gas-phase reaction AsMe3 + HF → AsMe2F + CH4 by CCSD(T)//PBE0-D3(BJ) (remark: not checked against measurements; the barrier from the reactants' complex may be much higher) => activation enthalpy at 298 K (one step, from separated reactants) 214.6 kJ/mol
gas-phase reaction Al(N(CH3)2)2(Me-amd) → Al(CH3NC(CH2)NCH3)(N(CH3)2) + HN(CH3)2, Me-amd: N,N'-dimethylacetamidinate by r²SCAN-D4//PBE0-D3(BJ) (remark: the same calculation in ωB97M-V missed its lab check on main-group barriers; the saddle lies below the separated products) => activation enthalpy at 298 K (one step) 157.2 kJ/mol
gas-phase reaction CdMe2 + NH3 → CdMe(NH2) + CH4 by PBE0-D3(BJ) (remark: not checked against measurements; a structure keeps a stray imaginary mode; the barrier from the reactants' complex may be much higher) => activation enthalpy at 298 K (one step, from separated reactants) 112.5 kJ/mol, activation entropy at 298 K and 1 bar (one step, from separated reactants) -118 J/(mol K)
gas-phase reaction SeH(SH) → Se + H2S by r²SCAN-D4//PBE0-D3(BJ) (remark: not checked against measurements; the saddle lies below the separated products; the products need a change of spin) => activation enthalpy at 298 K (one step) 152.1 kJ/mol
gas-phase reaction between SiH(CH<sub>3</sub>)<sub>3</sub> and atomic O yielding SiH(CH<sub>2</sub>)(CH<sub>3</sub>)<sub>2</sub> and OH by abstraction by CCSD(T)//ωB97X-D3(BJ) (remark: the same calculation in ωB97M-V missed its lab check on activation energies) => activation enthalpy at 298 K (from separated reactants, triplet path) 29.6 kJ/mol
protolytic elimination of CH<sub>4</sub> from Al(CH<sub>3</sub>)<sub>3</sub> + H<sub>2</sub>O<sub>2</sub> to form Al(CH<sub>3</sub>)<sub>2</sub>(OOH) in the gas phase by PW6B95-D3(BJ)//ωB97X-D3(BJ) (remark: the same calculation in ωB97M-V missed its lab check on activation energies) => activation enthalpy at 298 K (from separated reactants, singlet path) -8.8 kJ/mol
oxygen atom transfer between Ru(C<sub>6</sub>H<sub>6</sub>) and N<sub>2</sub>O to give RuO(C<sub>6</sub>H<sub>6</sub>) and N<sub>2</sub> in the gas phase by CCSD(T)//ωB97X-D3(BJ) (ωB97X-V for some structures) (remark: the same calculation in ωB97M-V missed its lab check on activation energies; its basis overbinds saddles with such heavy atoms, so the barrier is probably too low) => activation enthalpy at 298 K (from separated reactants, singlet path) -35.6 kJ/mol
gas-phase oxidative addition IrCp(CO) + H2 → IrH2Cp(CO) by r²SCAN-D4//ωB97X-D3(BJ) (remark: the same calculation in ωB97M-V missed its lab check on activation energies; strong spin-orbit coupling is left out) => activation enthalpy at 298 K (from separated reactants, triplet path) 38.3 kJ/mol
the gas-phase oxidative addition RhCp + NH3 → RhH(NH2)Cp by ωB97M-V//ωB97X-D3(BJ) (remark: this method missed its lab check on activation energies) => activation enthalpy at 298 K (from separated reactants, singlet path) 30.6 kJ/mol
gas-phase reaction MoF6 + NH3 → MoF5(NH2) + HF by CCSD(T)//PBE0-D3(BJ) (remark: not checked against measurements; the barrier from the reactants' complex may be much higher) => activation enthalpy at 298 K (one step, from separated reactants) 65.7 kJ/mol
AlH(CH<sub>3</sub>)<sub>2</sub> + SiHCl<sub>3</sub> → Al(SiCl<sub>3</sub>)(CH<sub>3</sub>)<sub>2</sub> + H<sub>2</sub> (silylation, gas phase) by PW6B95-D3(BJ)//ωB97X-D3(BJ) (remark: not checked against measurements) => activation enthalpy at 298 K (from separated reactants, singlet path) 82.3 kJ/mol
gas-phase reaction CrO2(OiPr)2 → CrO2(OH)(OiPr) + propene by ωB97M(2)//PBE0-D3(BJ) (remark: not checked against measurements) => activation enthalpy at 298 K (one step) 222.8 kJ/mol